Simulation summary

## B-Ta2O5
r2SCAN meta-GGA results
remark: without LO-TO splitting
highest-frequency Γ mode without LO–TO splitting: 958 cm⁻¹